Computed values

| Compound | Symmetry | Functional | Mean plasma energy ħω_p [eV] |
|---|---|---|---|
| tetragonal Ba2 Bi1 F2 | I4/mmm | r2SCAN+rVV10, from the Fermi surface | 3.79 |
| Dy6MgSc2HfS14 | P2/m | r2SCAN+rVV10, from the Fermi surface | 1.84 |
| tetragonal MoB | - | r2SCAN, from the Fermi surface | 5.56 |
| hexagonal Na1 S2 Se1 Y2 | P63/mmc | r2SCAN, from the Fermi surface | 2.80 |
| cubic Li1 S4 Sn2 | Fd-3m | r2SCAN+rVV10, from the Fermi surface | 3.23 |
| SrNi2Ge | Pmmn | r2SCAN, from the Fermi surface | 3.75 |
| monoclinic Na1 Te3 W3 | C2/m | r2SCAN+rVV10, from the Fermi surface | 1.72 |
| trigonal Bi3 Pb1 | P-3m1 | r2SCAN+rVV10, from the Fermi surface | 1.99 |
| cubic Ag1 Zn3 | Pm-3m | r2SCAN, from the Fermi surface | 9.41 |
| cubic Bi3 Tl1 | Im-3m | r2SCAN+rVV10, from the Fermi surface | 9.12 |
| β1-NiZn | P4/mmm | r2SCAN, from the Fermi surface | 6.48 |
| Rb6BaBi7O21 | R-3 | r2SCAN, from the Fermi surface | 1.90 |
| PaRuGe | Pnma | r2SCAN, from the Fermi surface | 2.00 |
| orthorhombic Be1 Hf1 Si1 | Pmmm | r2SCAN, from the Fermi surface | 2.79 |
| orthorhombic Bi1 Cs2 Y1 | Cmcm | r2SCAN, from the Fermi surface | 2.25 |
| hexagonal Be1 Ge1 Hf1 | P63/mmc | r2SCAN+rVV10, from the Fermi surface | 2.69 |